Computed values

PBE run on alpha-NiS (P63/mmc) finished: density of states within about 0.2 eV of the Fermi energy = 0.673 states/eV per atom, Fermi-surface average of vF = 3.272 10⁵ m/s, direction-averaged Drude plasma frequency = 4.465 eV, ħω_p,ab = 3.830 eV, free-carrier plasma energy in the c direction = 5.519 eV, mean ρ0 × λ over crystal directions = 11.16 10⁻¹⁶ Ω m²
SCAN run on cubic ordered Hf0.75Ti0.25N (Pm-3m), +3% biaxial strain in the (001) plane finished: density of states within about 0.2 eV of the Fermi energy = 0.389 states/eV per atom
revPBE run on TiZrP2Br2, nanosheet (remark: doubtful) finished: density of states within about 0.2 eV of the Fermi energy = 0.358 states/eV per atom
PBEsol run on rhombohedral Hf-Zr-W-Mo compound HfZrWMo3 (R3m), +3% biaxial strain in the (0001) plane finished: density of states within about 0.2 eV of the Fermi energy = 0.525 states/eV per atom, total energy per atom referenced to zero strain = 28.32 meV per atom, mean in-plane stress σ∥ (positive = tensile) = 8.267 GPa
PBE run on InB2Sb3 (Imm2) finished: density of states within about 0.2 eV of the Fermi energy = 0.104 states/eV per atom
PBE run on MnCoFe6 (Pmm2), at 12 GPa finished: density of states within about 0.2 eV of the Fermi energy = 1.205 states/eV per atom
WC run on TaN (P63/mmc), on the lattice of MoN finished: density of states within about 0.2 eV of the Fermi energy = 0.247 states/eV per atom, Fermi-surface average of vF = 5.404 10⁵ m/s
r2SCAN run on tetragonal Ti-Ta-Ru compound TiTa4Ru5 (P4/mmm) finished: density of states within about 0.2 eV of the Fermi energy = 0.823 states/eV per atom
rSCAN run on Mo2Ti2CN3 (Pmm2) finished: density of states within about 0.2 eV of the Fermi energy = 0.545 states/eV per atom
WC run on orthorhombic RuCo2Si6 (ruthenium cobalt silicide) (Immm) finished: density of states within about 0.2 eV of the Fermi energy = 0.439 states/eV per atom
PBE+D3 run on trigonal GaCuSSe (P3m1), +1% biaxial strain in the (11-20) plane, other dimensions held finished: density of states within about 0.2 eV of the Fermi energy = 0.275 states/eV per atom, Fermi-surface average of vF = 2.387 10⁵ m/s
PBEsol run on Ni3Ag3Sn2 (Pm), +2% biaxial strain in the (001) plane finished: density of states within about 0.2 eV of the Fermi energy = 0.529 states/eV per atom, total energy per atom referenced to zero strain = 7.327 meV per atom, mean in-plane stress σ∥ (positive = tensile) = 3.791 GPa
PBEsol run on rhombohedral Co-Ru compound CoRu (R-3m) (remark: not the ground state) finished: density of states within about 0.2 eV of the Fermi energy = 1.394 states/eV per atom, Fermi-surface average of vF = 4.039 10⁵ m/s
rSCAN run on LiFeP (P4/nmm), +1.5% uniaxial strain along [001] finished: density of states within about 0.2 eV of the Fermi energy = 0.488 states/eV per atom
PBE run on trigonal Pt-Cu-Al compound PtCuAl3 (P3m1) finished: density of states within about 0.2 eV of the Fermi energy = 0.201 states/eV per atom, Hill shear modulus = 69.76 GPa, E_VRH = 176.3 GPa, elastic tensor component C11 = 204.5 GPa, elastic tensor component C12 = 85.37 GPa, elastic tensor component C13 = 63.33 GPa
LDA run on VNiTa2Si2 (Amm2), at 6 GPa finished: density of states within about 0.2 eV of the Fermi energy = 0.640 states/eV per atom
r2SCAN run on monoclinic ZrCo2NiGe4 (zirconium cobalt nickel germanide) (Pm), on the lattice of ZrPt2NiGe4 finished: density of states within about 0.2 eV of the Fermi energy = 0.555 states/eV per atom
vdW-DF-cx run on tetragonal Ti-Co-Cu-Al compound TiCoCuAl (P4mm), +1.6% biaxial strain in the (001) plane, other dimensions held finished: density of states within about 0.2 eV of the Fermi energy = 0.733 states/eV per atom, Fermi-surface average of vF = 2.952 10⁵ m/s
PBEsol run on trigonal Ir-Al compound IrAl (P3m1), -3% biaxial strain in the (0001) plane, other dimensions held finished: density of states within about 0.2 eV of the Fermi energy = 0.565 states/eV per atom
PBE run on tetragonal Cr2Cu2C (chromium copper carbide) (P4/mmm) (remark: not the ground state; doubtful) finished: density of states within about 0.2 eV of the Fermi energy = 0.526 states/eV per atom, DOS spin polarization near EF = -23.82 %, largest atomic spin magnetic moment = 3.496 μ_B
r2SCAN run on hexagonal NbSiC2 (P63mc), at 5 GPa finished: density of states within about 0.2 eV of the Fermi energy = 0.384 states/eV per atom
PBE run on rhombohedral Ta2SiS2 (R-3m) finished: density of states within about 0.2 eV of the Fermi energy = 0.336 states/eV per atom
PBEsol run on tetragonal FeBiO3 (remark: not the ground state) finished: density of states within about 0.2 eV of the Fermi energy = 0.298 states/eV per atom, DOS spin polarization near EF = -29.22 %, largest atomic spin magnetic moment = 3.765 μ_B; vs measured: FeBiO3 (perovskite, R3c): ordered moment = 3.7 μB (for Fe, neutron diffraction)
r2SCAN run on hexagonal V-Pb compound V3Pb (P63/mmc), -0.5% biaxial strain in the (0001) plane finished: density of states within about 0.2 eV of the Fermi energy = 1.176 states/eV per atom, total energy per atom referenced to zero strain = 0.718 meV per atom, mean in-plane stress σ∥ (positive = tensile) = -1.179 GPa
PBE run on cubic Zr-Mo-Ru-Au compound ZrMoRuAu (F-43m), at 2 GPa finished: density of states within about 0.2 eV of the Fermi energy = 1.276 states/eV per atom, Fermi-surface average of vF = 2.146 10⁵ m/s
LDA run on trigonal Ge2SbGaTe5 (P3m1), at 1 GPa finished: density of states within about 0.2 eV of the Fermi energy = 0.259 states/eV per atom
PBE+D3(BJ) run on hexagonal BiSb (bismuth antimonide) (P63mc) finished: density of states within about 0.2 eV of the Fermi energy = 0.313 states/eV per atom, Fermi-surface average of vF = 2.972 10⁵ m/s, ΔE relative to R3m = 218.3 meV per atom
PBE run on hexagonal WPtS4 (tungsten platinum sulfide) (P-6m2) finished: density of states within about 0.2 eV of the Fermi energy = 0.519 states/eV per atom
PBE run on cubic Ba2NaRuO6 (barium sodium ruthenium oxide) (Fm-3m) finished: density of states within about 0.2 eV of the Fermi energy = 0.505 states/eV per atom, DOS spin polarization near EF = 49.57 %, largest atomic spin magnetic moment = 0.420 μ_B, Hill shear modulus = 41.13 GPa, E_VRH = 105.6 GPa, elastic tensor component C11 = 146.6 GPa
PBEsol run on hexagonal MoReSe4 (molybdenum rhenium selenide) (P-6m2) finished: density of states within about 0.2 eV of the Fermi energy = 0.542 states/eV per atom
r²SCAN+rVV10 run on zinc blende Sn0.5Ge0.5, at 2 GPa finished: density of states within about 0.2 eV of the Fermi energy = 0.008 states/eV per atom
LDA run on rhombohedral Ti-Cu-Al compound TiCuAl2 (R3m) finished: density of states within about 0.2 eV of the Fermi energy = 0.605 states/eV per atom, Fermi-surface average of vF = 3.134 10⁵ m/s